silicon vacancy near the interface of pseudomorphic silicon on Si0.75Ge0.25(001), 7.6 Å into the Si0.75Ge0.25 from interface 1, at a site bonded to 1 Ge + 3 Si
functional: HSE
remark: one site in one model; a broken-symmetry spin state; this method missed its lab check
vertical level above valence band of Si0.75Ge0.25 (charge 0 to -1): 0.75 eV
relaxation energy after the vertical transition (charge 0 to -1): 0.19 eV
vertical level above valence band of Si0.75Ge0.25 (charge -1 to 0): 0.35 eV
relaxation energy after the vertical transition (charge -1 to 0): 0.21 eV
mass-weighted displacement ΔQ between the charge states (0/-1): 4.5 amu^½ Å